Simulation summary

In3Al3SeSTe4 (Cm) by HSEsol (remark: doubtful: it includes the strain energy of another functional's geometry) => energy relative to the composition-weighted average of In₃Al₃S₂Te₄ and In₃Al₃Se₂Te₄ in their Cm forms 0.193 meV atom⁻¹